Computed values

According to r2SCAN+rVV10, CaZnSe2 [P-4m2] has a heat of formation of -1.2 eV atom⁻¹.

At the r2SCAN level, O3-NaScO₂ shows a heat of formation of -3.1 eV atom⁻¹.

At the PBE level, BaAu₂ [#191] shows a heat of formation of -0.8 eV atom⁻¹.

At the r2SCAN level, Cu₃GeS₃Br [#6] shows a heat of formation of -0.4 eV atom⁻¹.